First-principles data

compound, space group, system, functional, remark, result
La9Ru4In5, I4/mmm, "Zn substituting for In (8-fold site), 1 in 10", DFT-PBEsol, -, DOS near EF (about ±0.4 eV) 0.827 states/eV per atom
NiCoTaSi3, "R3m, No. 160", "(11-20) slab, 9.6 Å thick", DFT (LDA), doubtful: it includes the strain energy of another functional's geometry, specific surface energy 2.3 J/m^2
AuY2Mg, "P4/mmm, No. 123", "(110) slab, 5.2 Å thick", DFT-PBEsol, -, DOS near EF (about ±0.2 eV) 1.240 states/eV per atom
Cu2AlBS4, C2, -, DFT-PBEsol, -, V/N 16 Å3/atom